DFT results

Li₅Ge₃Sb (space group Amm2, orthorhombic), wavelength: 633, thickness: 10 by PBEsol, from the optical spectrum -> intraband plasma energy ħω_p 5.79 eV
Lu₂Sc₄SiS₅ (space group C2/m, monoclinic) by r2SCAN, from the optical spectrum -> intraband plasma energy ħω_p 4.68 eV
Ni₃Cu (space group Pm3̄m, cubic) by r2SCAN, from the optical spectrum -> intraband plasma energy ħω_p 6.53 eV
NiCu3Ga4Al4 (space group P-43m), wavelength: 633, thickness: 10 by PBEsol, from the optical spectrum -> intraband plasma energy ħω_p 7.91 eV